Computed values

Task: estimate the r2SCAN meta-GGA result for CeNiAl [P-62m].
Answer: absorptive part of the interband relative permittivity at 3 eV 18 and absorptive part of the interband relative permittivity at 5 eV 7.3

Task: estimate the r2SCAN meta-GGA result for DyNbO4 [I41/a].
Answer: Dy 5d PDOS per atom integrated over occupied states 1.1, barycentre of the filled part of the Dy 5d band referenced to the valence band edge E_v -2.90 eV, Nb 4d PDOS per atom integrated over occupied states 2.6, barycentre of the filled part of the Nb 4d band referenced to the valence band edge E_v -3.36 eV, O 2p PDOS per atom integrated over occupied states 4.8 and barycentre of the filled part of the O 2p band referenced to the valence band edge E_v -2.10 eV